At the revPBE level, the (100) surface of LaSn2 (Cmmm) (9.1 Å film) (remark: doubtful) shows a density of states within about 0.2 eV of the Fermi level of 0.338 states/eV per atom.
According to PW91, a two-dimensional crystal of vulcanite (cupric telluride) (Pmmn) (3L) has a density of states within about 0.2 eV of the Fermi level of 0.349 states/eV per atom.
At the DFT (LDA) level, an ε-SnCu<sub>3</sub>(100) slab (Pmmn) (film 8.5 angstroms in thickness) shows a density of states within about 0.2 eV of the Fermi level of 0.263 states/eV per atom.
According to DFT (LDA), a (100)-cut slab of Ag<sub>2</sub>Y<sub>3</sub> (roughly 8 angstroms thick) has a density of states within about 0.2 eV of the Fermi level of 1.333 states/eV per atom.
According to rSCAN, a θ-Ga<sub>2</sub>Cu(001) slab (film 11.5 angstroms in thickness) has a density of states within about 0.2 eV of the Fermi level of 0.376 states/eV per atom.
At the DFT (LDA) level, the (100) facet of rammelsbergite (nickel diarsenide) (Pnnm) (film 4.7 angstroms in thickness) (remark: doubtful) shows a density of states within about 0.2 eV of the Fermi level of 0.576 states/eV per atom.
At the DFT (PBEsol) level, ordered Mg<sub>0.25</sub>Cd<sub>0.75</sub> (Pm-3m) shows a density of states within about 0.2 eV of the Fermi level of 0.369 states/eV per atom and a mean Fermi velocity of 11.87 10⁵ m/s.
According to RPBE, a B2 iron rhodium(110) slab (Pm-3m) (film 12.6 angstroms in thickness) has a density of states within about 0.2 eV of the Fermi level of 0.817 states/eV per atom, a spin polarisation near the Fermi level of -70.98 % and a largest spin moment on one atom of 3.259 μB.
At the DFT (r2SCAN) level, the (11-20) surface of ZrTiNbN3 (P3m1) (7.7 Å film) shows a density of states within about 0.2 eV of the Fermi level of 0.465 states/eV per atom.
According to DFT (PBE), the (100) surface of FeCoB2 (Pmn21) (7.5 Å film) has a density of states within about 0.2 eV of the Fermi level of 0.619 states/eV per atom, a spin polarisation near the Fermi level of -46.61 % and a largest spin moment on one atom of 2.045 μB.
At the PBE+D4 level, the (11-20) surface of EuGe2-type CaSi2 (P-3m1) (3.9 Å film) shows a density of states within about 0.2 eV of the Fermi level of 0.345 states/eV per atom.
According to DFT (r2SCAN), an orthorhombic palladium diselenide(100) slab (film 9.5 angstroms in thickness) has a density of states within about 0.2 eV of the Fermi level of 0.394 states/eV per atom.
According to DFT (PBE), a cubic zirconium(III) nitride(001) slab (film 13.8 angstroms in thickness) has a density of states within about 0.2 eV of the Fermi level of 0.297 states/eV per atom.
At the RPBE level, the (110) facet of In (indium metal) (Im-3m) (film 8.1 angstroms in thickness) (remark: doubtful) shows a density of states within about 0.2 eV of the Fermi level of 0.542 states/eV per atom.
At the DFT (PBE) level, a SnCuNi<sub>2</sub>(100) slab (Ama2) (film 8.5 angstroms in thickness) shows a density of states within about 0.2 eV of the Fermi level of 0.669 states/eV per atom.
At the DFT (LDA) level, an AlCuNi(100) slab (Imm2) (film 5.5 angstroms in thickness) shows a density of states within about 0.2 eV of the Fermi level of 0.560 states/eV per atom.
At the DFT (PBEsol) level, a TaMoW<sub>2</sub>N<sub>4</sub>(11-20) slab (P3m1) (film 7.2 angstroms in thickness) shows a density of states within about 0.2 eV of the Fermi level of 0.584 states/eV per atom.
At the DFT (PBEsol) level, TaSiC<sub>2</sub> (R3m) shows a density of states within about 0.2 eV of the Fermi level of 0.383 states/eV per atom, a mean Fermi velocity of 3.738 10⁵ m/s, a shear modulus (Hill average) of 92.83 GPa, a Young's modulus (Hill average) of 242.6 GPa, an elastic constant C11 of 400.7 GPa and an elastic constant C12 of 122.9 GPa.
At the DFT (PBE) level, an Al<sub>9</sub>NbTa<sub>2</sub>(100) slab (C2/m) (film 20.4 angstroms in thickness) shows a density of states within about 0.2 eV of the Fermi level of 0.325 states/eV per atom.
At the DFT (PBE) level, a B20 chromium monosilicide(001) slab (film 9.2 angstroms in thickness) (remark: doubtful) shows a density of states within about 0.2 eV of the Fermi level of 0.807 states/eV per atom, a spin polarisation near the Fermi level of 14.32 % and a largest spin moment on one atom of 1.763 μB.
According to optB88-vdW, a sheet of TaTe2 (P63/mmc) (1 layer) has a density of states within about 0.2 eV of the Fermi level of 0.692 states/eV per atom.
At the DFT (PBE) level, a (110) film of NiZn (about 12 Å thick, with Ag for the outermost Zn) (remark: doubtful) shows a density of states within about 0.2 eV of the Fermi level of 0.553 states/eV per atom.
According to DFT (PBE), PdPtSi<sub>2</sub> (Pmn2<sub>1</sub>) has a density of states within about 0.2 eV of the Fermi level of 0.244 states/eV per atom.
According to DFT (PBE), an InHf(010) slab (Pnma) (film 8.2 angstroms in thickness) has a density of states within about 0.2 eV of the Fermi level of 1.039 states/eV per atom.